{"formula": "a-InGaZnO4 (low density, 4.75 g/cc)", "case": "O atom (of a hydroxyl; neighbours Zn at 1.98 Å (which has 4 O), Zn at 2.10 Å (3 O), In at 2.54 Å (6 O); H at 0.966 Å; 0.97 Å from the defect) at interstitial H (charge -1; as a hydroxyl; nearest metals Zn at 2.6 Å, Zn at 2.7 Å, In at 3.0 Å, Ga at 3.5 Å and In at 3.8 Å)", "xc": "r2SCAN ΔSCF", "remark": "a learned potential made the glass; the structure isn't a minimum in HSE06; metals trap two of the electrons, and in HSE06 such forms are almost never as stable as charge +1; includes a lasting rearrangement of the glass; without the cell's charged background, about 0.2 eV higher per unit of positive charge", "O 1s core-level shift (CLS) from the mean O binding energy in the pristine film [eV]": 1.37}
{"formula": "bare (100)-oriented copper surface", "case": "O atom (in CO; bonded to C) of reacted Mo(CO)6 (split into C5MoO5 (on Cu) and CO (on Cu)), areal coverage of 0.99 per square nanometer", "xc": "PBEsol ΔSCF on r2SCAN+rVV10 geometries", "remark": "not checked against measurements; other products may be lower", "O 1s XPS chemical shift (work function of the adsorbate-free surface added) from O bound to C in gas-phase molybdenum hexacarbonyl [eV]": -4.25}
{"formula": "a-InGaZnO (In:Ga:Zn = 3:2:1)", "case": "O atom (of a hydroxyl; neighbours In at 2.11 Å (which has 5 O), Ga at 2.15 Å (5 O), In at 2.33 Å (6 O); H at 0.982 Å; 0.98 Å from the defect) at interstitial H (charge -1; as a hydroxyl; nearest metals Ga at 2.4 Å, Ga at 2.5 Å, In at 2.6 Å, In at 2.9 Å and Ga at 3.3 Å)", "xc": "HSE06 ΔSCF on r2SCAN geometries", "remark": "a learned potential made the glass; metals trap two of the electrons, and in HSE06 such forms are almost never as stable as charge +1; without the cell's charged background, about 0.2 eV higher per unit of positive charge", "O 1s core-level shift (CLS) from the mean O binding energy in the pristine film [eV]": 1.47}
{"formula": "amorphous Al2O3 on (-201) β-Ga2O3", "case": "O atom (bonded to 2 Al at 1.82 to 1.90 Å and 2 Ga at 2.17 to 2.20 Å; 5.0 Å from the defect's centre; 1.2 Å into the amorphous Al2O3 from the interface) at interstitial H (charge +1; 0.5 Å into the amorphous Al2O3 from the interface) in a stack", "xc": "PBEsol ΔSCF on HSE06 geometries", "remark": "atoms' shifts narrowly missed their lab check; one small model of the interface; the glass has partly ordered; includes this model's interface dipole", "O 1s core-level binding-energy shift vs. the mean line in undefected β-Ga2O3 [eV]": 0.52, "initial-state part of the O 1s shift (relative to the mean line inside the β-Ga2O3 without the defect) [eV]": 0.16, "final-state (screening) part of the O 1s shift (relative to the mean line inside the β-Ga2O3 without the defect) [eV]": 0.36}
{"formula": "hexagonal lanthanum oxide", "sg": "P-3m1, #164", "case": "hafnium-oxygen pair (Hf_La–O_i), charge +1, on the O site with 6 La at 2.73 Å, atom: O with 1 O at 1.47 Å, 1 Hf at 2.24 Å and 3 La at 2.50 to 3.11 Å, part of the defect", "xc": "HSE06 ΔSCF on r2SCAN geometries", "remark": "such values missed their lab check", "O 1s BE shift referenced to the mean over O sites in the pristine host [eV]": 3.12}
{"formula": "HfO2/SiO2 on Si(001)", "case": "O atom (bonded to 1 Si at 1.66 Å and 2 Hf at 2.11 to 2.28 Å; 4.7 Å from the defect's centre; 0.4 Å into the amorphous SiO2 from the SiO2/HfO2 interface nearest the channel's upper face) at an O vacancy (charge 0; 0.5 Å into the amorphous SiO2 from the SiO2/HfO2 interface nearest the channel's upper face) in a stack", "xc": "HSE06 ΔSCF", "remark": "atoms' shifts narrowly missed their lab check; one small model of the interface; a final state kept from drawing electrons into an empty level", "ΔBE (O 1s, same atom, with defect minus without) [eV]": 1.22}
{"formula": "amorphous In-Ga-Zn oxide (In:Ga:Zn = 1:4:1)", "case": "O atom (of a hydroxyl; neighbours Ga at 1.94 Å (which has 5 O), Ga at 1.95 Å (5 O); H at 0.969 Å; 0.97 Å from the defect) at interstitial H (charge +1; as a hydroxyl; nearest metals Ga at 2.5 Å, Ga at 2.6 Å, Ga at 2.6 Å, Ga at 3.1 Å and Ga at 3.2 Å)", "xc": "HSE06 ΔSCF on r2SCAN geometries", "remark": "a learned potential made the glass; without the cell's charged background, about 0.2 eV higher per unit of positive charge", "O 1s core-level shift (CLS) from the mean O binding energy in the pristine film [eV]": 1.06}
{"formula": "am-SiO2 with a surface OH concentration of 4.1 per nm²", "case": "O atom (in ClOV; bonded to V; accepting an H bond from O) of the adsorbed product of the step O-H* + O-VOCl2* → (O)2VOCl* + HCl (earlier: VOCl3 binds at O-H and loses Cl as HCl), areal coverage of 0.69 per square nanometer", "xc": "r2SCAN ΔSCF on r2SCAN+rVV10 geometries", "remark": "not checked against measurements; one small patch, and a learned potential made the glass; the surface is metastable, as it has a lower form; the product may have lower forms", "chemical shift ΔE_b of the oxygen 1s binding energy relative to oxygen bonded to vanadium in VOCl3 vapour [eV]": -0.90, "initial-state contribution to the oxygen 1s chemical shift from oxygen bonded to vanadium in VOCl3 vapour [eV]": -0.21, "electronic relaxation part of the oxygen 1s XPS shift, referenced to O attached to V in VOCl3 vapour [eV]": -0.69}
{"formula": "amorphous SiO2 with a monoclinic HfO2(001) overlayer", "case": "O atom (bonded to 3 Hf at 2.01 to 2.09 Å; 2.4 Å from the defect's centre; 3.3 Å into the monoclinic HfO2 from the interface) at an O vacancy (charge 0; 2.5 Å into the monoclinic HfO2 from the interface) in a stack", "xc": "HSE06 ΔSCF", "remark": "atoms' shifts narrowly missed their lab check; one small model of the interface", "O 1s binding energy shift with respect to the average peak position within the monoclinic HfO2 without the defect [eV]": -0.24}
{"formula": "Si(001)–HfO2 interface", "case": "O atom (bonded to 3 Hf at 2.03 to 2.27 Å; 4.6 Å from the defect's centre; 3.3 Å into the amorphous HfO2 from the interface) at an O vacancy with added H (charge +1; 1.7 Å into the amorphous HfO2 from the interface) in a stack", "xc": "r2SCAN ΔSCF on HSE06 geometries", "remark": "atoms' shifts narrowly missed their lab check; one small model of the interface; atoms move off their sites; the passivant doesn't stay bonded at the defect", "ΔBE (O 1s, same atom, with defect minus without) [eV]": 0.35}
{"formula": "bilayer model 2 of a-SiO2 on top of a-InGaZnO4", "case": "O atom (bonded to 1 O at 1.44 Å, 1 Ga at 1.92 Å and 1 In at 2.34 Å; 3.2 Å from the defect's centre; 2.3 Å into the amorphous InGaZnO4 from the interface) at a Ga vacancy with added H (charge 0; 1.3 Å into the amorphous InGaZnO4 from the interface) in a stack", "xc": "HSE06 ΔSCF", "remark": "atoms' shifts narrowly missed their lab check; one small model of the interface; includes a wider rearrangement of the stack; atoms move off their sites", "ΔBE (O 1s, same atom, with defect minus without) [eV]": 1.09}
{"formula": "chlorinated monoclinic HfO2(-111), with 2.3 terminal Cl and 6.9 bridging Cl per nm²", "case": "O atom (bonded to H and C, and to Hf of the surface; donating an H bond to Cl) of intact adsorbed MeOH, areal coverage of 0.76 per square nanometer", "xc": "HSE06 ΔSCF on r2SCAN+rVV10 geometries", "remark": "not checked against measurements", "chemical shift ΔE_b of the O 1s binding energy relative to O bound to H and C in gaseous methyl alcohol [eV]": -0.15}